We ran DFT-PBE on a neutral Si vacancy in HfTaSi (Pnma, orthorhombic) (supercell size: 24 atoms) and found that its DOS near EF (about ±0.4 eV) is 0.583 states/eV per atom.
We ran DFT-PBEsol on a neutral N vacancy in HfMoN2 (P-6m2, hexagonal) (vs. pure elements, 36 atoms/cell) (remark: doubtful) and found that its defect formation energy is 0.8 eV.
We ran vdW-DF-cx on rutile-type palladium difluoride(100) surface (9.6 Å thick film) and found that its DOS near EF (about ±0.2 eV) is 0.769 states/eV per atom.
We ran vdW-DF-C09 on CsKMg2F6 (Fm-3m, cubic) and found that its harmonic average of the effective mass of holes over crystal directions is 1.176 m₀, its Voigt–Reuss–Hill shear modulus is 51.13 GPa, its Hill Young's modulus EH is 125.8 GPa, its ω_max(Γ) of the simulation cell is 456.7 cm^-1, its ΔE_mix vs. Pm-3m KMgF3 and Pm-3m CsMgF3 is 14.12 meV/atom and its Poisson's ratio (Hill) is 0.230.
When Pd2Pt2GeSi3 (Pm, monoclinic) is calculated with LAK, the DOS near EF (about ±0.4 eV) is 0.236 states/eV per atom.
When a (110) slab of caesium chloride (CsCl) (ca. 14 Å thick, outermost chlorine exchanged for bromine) is calculated with DFT-PBEsol, the E_vac − E_VBM is 5.3 eV.
We ran DFT-PBE on a (010) slab of ditantalum pentoxide (Ta2O5) (Cmmm, orthorhombic) (13.0 Å thick film) (remark: doubtful: it includes the strain energy of another functional's geometry) and found that its specific surface energy is 0.6 J/m^2.
We ran PBE+D3 on Te2Se(100) surface (C2, monoclinic) (18.0 Å thick film) and found that its specific surface energy is 0.3 J/m^2.
When a neutral In vacancy (site 4 of 4) in In4GaAs2Sb3 (Cm, monoclinic) (vs. pure elements, 30 atoms/cell) is calculated with optB88-vdW (remark: doubtful: it includes the strain energy of another functional's geometry), the defect formation energy is 1.2 eV.
We ran DFT (LDA) on ZrSnSe4 (P2/m, monoclinic) and found that its DOS near EF (about ±0.2 eV) is 0.265 states/eV per atom, its Voigt–Reuss–Hill shear modulus is 17.80 GPa and its Hill Young's modulus EH is 46.21 GPa.
We ran DFT-PBE on a (100) slab of titanium(IV) oxide(B) (C2/m, monoclinic) (5.9 Å thick film) and found that its EA is 4.5 eV. Measurements on TiO2 (rutile, P42/mnm) find an electron affinity of 3.9 eV (approximate).
When pyrite-type platinum dibismuthide(001) surface (Pa-3, cubic) (13.4 Å thick film) is calculated with DFT-r2SCAN (remark: doubtful: it includes the strain energy of another functional's geometry), the specific surface energy is 0.7 J/m^2.
We ran DFT-HSE06 on a sheet of GeBi2Te4 (R-3m) (2 layers) and found that its calculated minimum direct energy gap is 0.981 eV. As measured, bulk GeBi2Te4 (R-3m) has a band gap of 0.2 eV (0 K).
When Zr2NbN3 (Immm, orthorhombic) is calculated with DFT-PBE, the calculated VBM–CBM gap is 0.0 eV.
We ran DFT-r2SCAN on a two-dimensional structure of In2SeS (P63mc, hexagonal) (number of layers: 2) and found that its average electron effective mass is 0.21 m₀.
When orthorhombic tungsten monophosphide(001) surface (9.3 Å thick film) is calculated with DFT-r2SCAN, the specific surface energy is 2.3 J/m^2.
We ran DFT-PBE on a neutral W-on-Al antisite in WAl12 (Im-3) (26-atom cell) and found that its mean radial displacement of the defect's first coordination shell (positive outward) is -0.033 Å and its largest displacement magnitude among host-lattice atoms is 0.119 Å.
We ran EAM (force field) on Fe2Ni3 (R-3m, rhombohedral) and found that its Voigt–Reuss–Hill shear modulus is 92.91 GPa, its Hill Young's modulus EH is 245.8 GPa, its Poisson's ratio (Hill) is 0.323, its longitudinal wave velocity of the polycrystalline aggregate is 6.291 km/s, its S-wave velocity of the polycrystalline material is 3.218 km/s and its elastic-constant Debye temperature TD is 487.8 K.
We ran DFT-PBE on Ga3AlAs4(010) surface (Cm, monoclinic) (4.1 Å thick film) and found that its EA is 3.7 eV.
When alpha-cristobalite germanium(IV) oxide(001) surface (18.0 Å thick film) is calculated with DFT-PBEsol, the E_vac − E_VBM is 8.1 eV.
We ran DFT (LDA) on HfTiC2(11-20) surface (R-3m, rhombohedral) (7.8 Å thick film) and found that its average nearest-neighbor distance ⟨dNN⟩ is 2.123 Å, its slab thickness between the outermost nuclei is 6.200 Å and its shortest interatomic distance is 2.025 Å.
We ran RPBE on Sb substituting for Se in Sn2SSe (R-3m) (1 in 7) and found that its calculated occupied-unoccupied gap is 0.000 eV.
We ran r²SCAN+D3(BJ) on Zr2Ti3N5 (R-3m, rhombohedral) and found that its DOS near EF (about ±0.4 eV) is 0.368 states/eV per atom.
We ran DFT-HSE06 on Al replacing Sn (9-fold site) in monoclinic ferroelectric SnPS3 (25% Al substitution) and found that its calculated occupied-unoccupied gap is 1.320 eV, its net spin magnetic moment per cell is 1 Bohr magnetons and its maximum local spin moment is 0.278 Bohr magnetons.